First-principles data

At the PBE level, Sn2PbSi5 [Pm] shows an energy of mixing from SnSi3 and SnPb3 in the R3m structure of 89.41 meV/atom.